DFT results

ordered Sn₀.₂₅Ge₀.₇₅ (112̄0) (space group R3m, no. 160), d_slab = 8.3 Å, hydrogen termination; PBE+D3(BJ); computed Eg^dir: 0.972 eV
ordered Sb₂S₀.₅Te₂.₅ (space group P1, no. 1), Cl(Te) (site 3 of 5), 1 out of 15; PBE+D3(BJ); unit-cell parameter a: 4.246 Å; cell length b: 7.305 Å; unit-cell parameter c: 10.06 Å; mean dopant–neighbour distance over the 3 closest atoms: 2.930 Å; change in average atomic volume: -0.216 %
rock-salt MnO (0 0 1), 6.7 Å thick film; LDA (remark: not the ground state); vacuum work function: 2.8 eV
Sn₂TiS₆ (space group P3̄m1, no. 164), neutral S(Sn), 36-atom host supercell; PBE+D3(BJ); average outward displacement of the defect's nearest neighbors: -0.102 Å
scheelite-type HfGeO₄ (0 0 1), 5.2 Å thick film; PBEsol; computed bandgap energy: 3.3 eV
ordered Sc₀.₇₅Al₀.₂₅N (space group R3̄m, no. 166), neutral V(N) (next to 6 Sc), relative to the pure elements, supercell of 32 atoms; MACE-MPA-0 (machine-learned potential); formation energy: 3.7 eV
NbTaLiNaO₆ (space group R3, no. 146); r²SCANh; computed bandgap energy: 5.5 eV
CrVO4 (space group I41md), (110) surface, 6.8 Å film; PBE; max. atomic spin moment ms: 2.575 μB